According to PBE, RuPI [#187] has an electronic density of states near the Fermi level (within about 0.2 eV) of 1.175 states/eV per atom.
At the PBE level, CoFeGeSi [#4] (+1% biaxial strain in the (001) plane) (remark: doubtful) shows an electronic density of states near the Fermi level (within about 0.2 eV) of 0.348 states/eV per atom and a spin polarization P close to the Fermi level of -47.79 %.
According to LDA, ordered NiGe0.5Si0.5 [#4] (+2.4% biaxial strain in the (001) plane, other dimensions held) has an electronic density of states near the Fermi level (within about 0.2 eV) of 0.395 states/eV per atom.
At the optB88-vdW level, AgB [#194] shows an electronic density of states near the Fermi level (within about 0.2 eV) of 0.226 states/eV per atom and an average Fermi velocity of 5.962 10⁵ m/s.
At the BLYP level, Nb4VC5 [R-3m] shows an electronic density of states near the Fermi level (within about 0.2 eV) of 0.437 states/eV per atom.
At the PBE level, NbMoN2 [Imm2] (+3% biaxial strain in the (001) plane) shows an electronic density of states near the Fermi level (within about 0.2 eV) of 0.383 states/eV per atom, a strain energy of 40.71 meV atom⁻¹ and a mean in-plane stress σ_∥ (positive = tensile) of 19.47 GPa.
According to r2SCAN, Ni3Pd3FeMn [#115] (+2% biaxial strain in the (001) plane) has an electronic density of states near the Fermi level (within about 0.2 eV) of 0.482 states/eV per atom, a spin polarization P close to the Fermi level of -46.07 % and a largest local spin magnetic moment μ_spin of 3.980 Bohr magnetons.
At the vdW-DF-cx level, V3WSi2Ge2 [#6] shows an electronic density of states near the Fermi level (within about 0.2 eV) of 0.648 states/eV per atom.